First-principles data

## substitutional nitrogen impurity (N_O) in amorphous InGaZnO<sub>4</sub>, O site with Zn–O = 1.91 Å and In–O = 2.09, 2.18, 2.27 Å before defect formation
HISS results
remark: a learned potential made the glass; not checked against measurements, and a related check on crystals missed; one site in one model
trap depth E<sub>c</sub> − E<sub>t</sub> (1−/1+): 1.95 eV
trap level E<sub>t</sub> − E<sub>v</sub> (1−/1+): 1.60 eV